{"formula": "tetragonal ordered Hf₀.₂₅Zr₀.₇₅O₂", "sg": "I4̄2m", "xc": "r2SCAN", "energy above hull [meV/atom]": 32, "cohesive energy [eV/atom]": 7.57, "density [g/cm³]": 7.14, "formation energy with spin-orbit coupling [eV/atom]": -3.723}
{"formula": "hexagonal SrInSn", "sg": "P6₃/mmc", "case": "(0001) surface, half a plane of Sr termination above Sn", "xc": "r2SCAN", "tensile surface stress averaged over directions [N/m]": -0.3}
{"formula": "MgPdF6", "sg": "R-3", "case": "(0001) surface, ending in half a plane of Mg over 3 F, from the bulk band edges", "xc": "r2SCAN", "ionization energy [eV]": 10.53}
{"formula": "Mg2CdZn2Te5", "sg": "I-4m2", "case": "Nd on Cd's site", "xc": "r²SCAN+rVV10 with HSE06 band edges", "unpaired electrons outside 4f shells (charge +1)": 0.00, "unpaired electrons outside 4f shells (charge 0)": 1, "unpaired electrons outside 4f shells (charge -1)": 0.00}